First-principles data

* ilmenite-type ZnGeO3, uniaxially strained by -2% along [1-100]: PET-OMat-S (machine-learned potential) V/N 10 A^3/atom
* hexagonal Al2 S3 (P61), pressure: 2 GPa: PBE calculated smallest valence-to-conduction band gap at the same k-point 3.282 eV [experiment: Al2 S3 (P61) at ambient pressure: band gap 4.1 eV]
* tetragonal Ni6 Sb1 Te2 (I4mm): r2SCAN (remark: doubtful: it includes the strain energy of another functional's geometry) E_f -0.1 eV per atom
* rhombohedral Al1 O3 Y1 (R-3c): PBEsol ε_s 56 [experiment: Al1 O3 Y1 (Pnma): static permittivity 16 (300 K, at 10 GHz)]
* rhombohedral ordered RuGe0.25Si0.75 (R3): PBE E_f -0.5 eV per atom
* monoclinic C3 Hf1 Ta2 (P21/m): PET-OMAD-S (machine-learned potential) bulk modulus K 282 GPa
* rhombohedral Pb4 S5 Sb2 Te2 (R-3m): r2SCAN+rVV10 V/N 28 A^3/atom
* cubic O3 Pb1 Ti1 (Pm-3m), constrained to the PbHfO3 lattice: PET-OMat-S (machine-learned potential) shear modulus (VRH average) 55.37 GPa, polycrystalline Young's modulus (Hill) 138.2 GPa, second-order elastic constant C11 136.7 GPa, second-order elastic constant C12 68.49 GPa, second-order elastic constant C44 76.60 GPa, ν_VRH 0.248 [experiment: unstrained O3 Pb1 Ti1 (P4mm): Young's modulus 81 GPa (298 K); unstrained O3 Pb1 Ti1 (cubic paraelectric, Pm-3m): C11 234 GPa (783 K), C44 62 GPa (783 K); unstrained O3 Pb1 Ti1 (phase not stated): Poisson's ratio 0.2 (approximate, ceramic with O3 Pb1 Ti1 main phase)]
* tetragonal Cu1 I1 (P4/nmm), uniaxially strained by +2% along [110], zero transverse strain: PBE+D3(BJ) strain-induced change in total energy 0.896 meV/atom, σ (uniaxial, tension positive) 0.596 GPa
* S1 Se1 Zr1, free-standing 2D crystal, constrained to the SnSSe lattice: PBEsol valence band maximum below the vacuum level 5.9 eV
* Cd4HfSnO8 (P2/m): MACE-MPA-0 (machine-learned potential) lowest zone-center optical phonon frequency (negative if imaginary) 61.20 1/cm
* trigonal Ge1 Mg1 N2 (P3m1), (0001) biaxial strain, ε = -2%: MACE-MPA-0 (machine-learned potential) V/N 12 A^3/atom